First-principles data

Calculations on Ti3GeAs4O2 [P1] with RPBE (remark: doubtful: it includes the strain energy of another functional's geometry) yield an energy of mixing from Ge2As2O and Ti2As2O in the Cmc21 structure of 88.28 meV/atom.